Simulation summary

- pristine monoclinic HfO2(001), surface O atom (bonded to Hf, and to C of the adsorbate; 0.2 Å above the adsorbate-free surface's top heavy atom) beside intact adsorbed hexafluoroacetylacetone (enol), adsorbate coverage of 0.95 per nm²: r2SCAN on r2SCAN+rVV10 geometries (remark: the surface is metastable, as it has a lower form; at best metastable, as a reacted form is lower; a bond of the surface opens) Bader charge of O (ground state) -1.25 e, Bader charge of O (with the core hole, counting its charge) -0.73 e